Q: What does PET-OMat-S (machine-learned potential) give for Te-site Bi in Hg₄S₂SeTe [I-42m] (1 in 4)?
A: The substitution energy is 1.13 eV.

Q: What does HSE give for Ge-site As in hafnium germanide Hf₂Ge [I4/mcm] (1 in 8)?
A: The substitution energy is -0.64 eV.